Calculated properties

At the DFT (PBEsol) level, Zn substituting for Ag in Ag2SeO4 (Fddd) (1 in 8) (remark: doubtful: it relaxed to a cell whose proportions differ from the given one's by over 8%) shows a substitution energy of -1.19 eV.

According to MACE-MPA-0 (machine-learned potential), a Sn substitutional on In (SnIn) in InPd2Ti2Sb (Fdd2) (1 out of 4) has a substitution energy of -0.59 eV.

At the PET-MAD-S 1.6 (machine-learned potential) level, a Pb substitutional on Ga (PbGa) in Ga2Ir2La (I4/mmm) (1 out of 10) shows a substitution energy of 1.79 eV.

At the r2SCAN+D3(BJ) level, a Mo substitutional on Nb (MoNb) (next to 6 Nb and 2 Ti) in Nb8Ti (I4/mmm) (1 out of 24) shows a substitution energy of -0.26 eV.